Simulation summary

According to r2SCAN+rVV10, the (110) surface of Ta3Nb (Fm-3m, cubic) has a work function of 4.9 eV. At the r²SCAN level, the (10-10) surface of SrPd3Zn2 (P6/mmm, hexagonal) shows a work function of 2.7 eV.